LDA on r2SCAN+rVV10 geometries predicts that a freestanding (010)-oriented monoclinic HfO<sub>2</sub> (P21/c) thin film with a thickness of 6 cation layers (with 1 H2O taken up on each face per 26 Å² cell) (remark: not checked against measurements) has an energy with respect to the bulk monoclinic (P21/c) phase and isolated H<sub>2</sub>O at 0 K of 163.7 meV per cation.